a free-standing (001) film of 8 cation layers cut from polar orthorhombic (Pca21) HfO2 (polar axis c, with 2 × (O replaced by 2 F) on each face per 26 Å² cell, faces named by its polarization as cut) was studied in HSE06 on r2SCAN+rVV10 geometries (remark: not checked against measurements; the film left that phase as it relaxed, and what it became depends on the search; rough, as the bare film leaves this phase), where its total-energy change per oxygen atom of the bare film replaced by 2 F, with uptake of HF and release of H2O (exothermic if negative) equals -2.352 eV.

a Pca2_1 ZrO2 (001) slab in vacuum (8 cation layers) (polar axis c, 1×2 cell, with 1 × (O²⁻ added on the positive face and O²⁻ taken off on the negative face) per 53 Å² cell) was studied in PBEsol on r2SCAN+rVV10 geometries (remark: not checked against measurements; rough, as the bare film leaves this phase), where its total-energy difference from the pristine slab per charge pair introduced at the surfaces (negative = stabilizing) equals 1.995 eV.